Q: What does transition-state theory on optB88-vdW//r²SCAN+rVV10 (no better than guessing on published processes) give for the initial uptake of tetrakis(dimethylamido)hafnium with no inhibitor on bare W(110) versus 4H-SiC(0001), with one H on each top Si atom (precursor at 10 Pa) (remark: r2SCAN+rVV10 missed its lab check on sticking probabilities; first steps on ideal surfaces, not a film's selectivity; this approach missed its lab check on selectivity; uptake on H-terminated SiC is rough; uptake on W(110) may be too high)?
A: The log10 of the uptake rate on W(110) over that on H-terminated SiC (150 °C) is 12.3, the log10 of the uptake rate on W(110) over that on H-terminated SiC (250 °C) is 11.8 and the log10 of the uptake rate on W(110) over that on H-terminated SiC (350 °C) is 11.3.